{"compound": "BeBiO5P", "space_group": "No. 14", "system": "(011) face", "method": "r²SCAN", "surface energy [J/m2]": 0.53}
{"compound": "Li2Sc3Zr5N9", "space_group": "P2/m", "system": "(001) surface", "method": "r²SCAN", "surface energy [J/m2]": 0.51}
{"compound": "barium iron tantalate", "space_group": "No. 123", "system": "(201) face", "method": "r2SCAN+U", "remark": "may be polar", "surface energy [J/m2]": 1.23}
{"compound": "Ge2NaO5Rb", "space_group": "No. 33", "system": "(100) face", "method": "r²SCAN", "remark": "perhaps lowered by a distortion", "surface energy [J/m2]": 0.87}